Simulation summary

- rock-salt MgO with 12 Be for Mg in 16 formula units, lowest arrangement found, stress-free, space group I4132: r2SCAN+rVV10 (remark: not checked against measurements; the rock-salt cell is probably only metastable; the structure is a saddle, not a minimum) share of O in the valence band edge 0.99, share of O in the conduction band edge 0.48, share of Be in the conduction band edge 0.41, share of Mg in the conduction band edge 0.11
- MgO:Ba (rock salt, 1 Ba_Mg in 16 f.u.), stress-free, space group Im-3m: r2SCAN+rVV10 (remark: not checked against measurements) share of O in the valence band edge 0.85, share of Ba in the valence band edge 0.11, share of Mg in the conduction band edge 0.51, share of O in the conduction band edge 0.48
- (La, Al) co-doped Ruddlesden-Popper Sr3Ti2O7 (1 La on Sr sites and 1 Al on Ti sites per 2 formula units), lowest arrangement found, stress-free, space group Amm2: r2SCAN+rVV10 (remark: not checked against measurements) share of O in the valence band edge 0.97, share of Ti in the conduction band edge 0.95
- Ruddlesden-Popper Sr2TiO4 with 1 La for Sr and 1 Al for Ti in 4 formula units, lowest arrangement found, stress-free, space group Pmm2: r2SCAN+rVV10 (remark: not checked against measurements) share of O in the valence band edge 0.95, share of Ti in the conduction band edge 0.95
- rutile TiO2 with 2 Al for Ti and 1 O vacancy in 16 formula units, lowest arrangement found, (001) film clamped to the lattice of RuO2, space group Fmm2: r2SCAN+rVV10 (remark: not checked against measurements; the rutile cell can't hold a distortion that may lower it) share of O in the valence band edge 0.99, share of Ti in the conduction band edge 0.95
- Ruddlesden-Popper phase Sr3Ti2O7 with 2 La-for-Sr and 2 Na-for-Sr substitutions per 2 formula units, lowest arrangement found, stress-free, space group Cc: r2SCAN+rVV10 (remark: not checked against measurements) share of O in the valence band edge 0.96, share of Ti in the conduction band edge 0.95
- rutile TiO2 codoped with 1 N_O and 1 F_O per 16 f.u., lowest arrangement found, stress-free, space group Fmm2: r2SCAN+rVV10 (remark: not checked against measurements) share of O in the valence band edge 0.74, share of N in the valence band edge 0.17, share of Ti in the valence band edge 0.09, share of Ti in the conduction band edge 0.96
- perovskite SrTiO3 with 4 Sr replaced by Ca in a supercell of 8 formula units, one quasi-random cell, (110) film at 0% biaxial strain, space group Pm: r2SCAN+rVV10 (remark: not checked against measurements; for one orientation of the dopants) share of O in the valence band edge 0.98, share of Ti in the conduction band edge 0.94